When a (110)-oriented surface of Sr$_{2}$RuH$_{6}$ (Fm$\bar{3}$m, no. 225) (5.3 Å slab) is calculated with TM, the IP is 3.8 eV.